Simulation summary

Within rev-vdW-DF2, hexamethyldisiloxane adsorbed on bare Cu(111) (coverage 0.67 per nm², intact) (remark: the same calculation in r2SCAN+rVV10 missed its lab check) is found to have an E_ads (negative for stable adsorption) of -0.57 eV.
CH₄ adsorbate on OH/NH-terminated β-Si₃N₄(0001) (6.0 OH nm⁻², 6.0 NH nm⁻²) (coverage 0.67 per nm², intact) was studied in r2SCAN+rVV10 (remark: not checked against measurements; the surface is metastable, as it has a lower form), where its E_ads (negative for stable adsorption) equals -0.17 eV.